Calculations on a surface O atom (bonded to 3 Hf, and to Zr of the adsorbate; 0.4 Å below the adsorbate-free surface's top heavy atom) beside intact adsorbed ZrCp(NMe2)3 on clean monoclinic HfO2(-111) slab (coverage = 0.76/nm2) with r²SCAN ΔSCF on r²SCAN+rVV10 geometries (remark: its lab check passed, but had no case like this) yield an O 1s BE (vs. E_vac of the adsorbate-free surface, one-point calibration to experiment) of 535.19 eV, an oxygen 1s core-electron binding energy shift (ΔCEBE) from the same level in the substrate of -0.29 eV, an O 1s core-level shift excluding final-state screening, relative to the same line of the substrate of -0.13 eV and a screening component of the substrate-referenced oxygen 1s binding-energy shift of -0.16 eV.
Calculations on an O atom (in CHO; bonded to C, and to Si of the surface) of reacted CO (turned into CH2NO (with NH2 from the slab, on Si)) on α-cristobalite SiO2(101) surface with 4.9 NH2 groups per nm² (coverage = 0.61/nm2) with PBEsol ΔSCF on r²SCAN+rVV10 geometries (remark: its lab check passed, but had no case like this; one of several forms of this termination; the surface is metastable, as it has a lower form; other products may be lower) yield an O 1s BE (vs. E_vac of the adsorbate-free surface, one-point calibration to experiment) of 537.45 eV and an oxygen 1s core-electron binding energy shift (ΔCEBE) from the same level in the substrate of 1.10 eV.
With r²SCAN ΔSCF on r²SCAN+rVV10 geometries, we obtain for an O atom (bonded to C and Hf, and to Zr of the surface) of intact adsorbed Hf(MeCp)2Me(OMe) on hydroxylated monoclinic ZrO2(-111), with 4.5 bridging OH per nm² (coverage 0.75 per nm²) (remark: its lab check passed, but had no case like this) an O 1s BE (vs. E_vac of the adsorbate-free surface, one-point calibration to experiment) of 535.78 eV, an oxygen 1s core-electron binding energy shift (ΔCEBE) from the same level in the substrate of 1.12 eV, an O 1s core-level shift excluding final-state screening, relative to the same line of the substrate of 0.36 eV and a screening component of the substrate-referenced oxygen 1s binding-energy shift of 0.76 eV.
Calculations on a surface O atom (bonded to 3 Zn, and to Sn of the adsorbate; level with the adsorbate-free surface's top heavy atom) beside the adsorbed product of the step O-H* + SnMe4 → O-SnMe3* + CH4 on hydroxylated (0001) slab of wurtzite ZnO (bridging OH: 5.6 nm⁻²) (coverage = 0.92/nm2) with HSE06 ΔSCF on r²SCAN+rVV10 geometries (remark: its lab check passed, but had no case like this; the slab has an unscreened polarization field; the slab's own field lowers the top's lines by roughly 0.2 eV against the substrate's; the product may have lower forms) yield an O 1s BE (vs. E_vac of the adsorbate-free surface, one-point calibration to experiment) of 533.24 eV and an oxygen 1s core-electron binding energy shift (ΔCEBE) from the same level in the substrate of 0.13 eV.